GGA-PBEsol predicts that rhombohedral Cd₂BiSbO₆ (space group R-3, #148) (at the lattice parameters of Zn₂BiSbO₆) has a median energy of optical transitions of 6.691 eV. r2SCAN+rVV10 gives cubic TaCoSi (space group F-43m, #216) a median energy of optical transitions of 3.477 eV. TASK gives triclinic Ga₇N₃Sb₂As₂ (space group P1, #1) a median energy of optical transitions of 4.580 eV. HSE06+BSE gives 2H-WTe₂ (space group P6₃/mmc, #194) a median energy of optical transitions of 3.339 eV.